First-principles data

formula	symmetry	case	method	V/N [Å3/atom]
In2GaAs3	P3m1	+4.5% biaxial strain in the (0001) plane	PET-OMat-S+D3(BJ) (machine-learned potential)	28.5
collapsed tetragonal Fe2CaAs2	-	-	AM05	15.9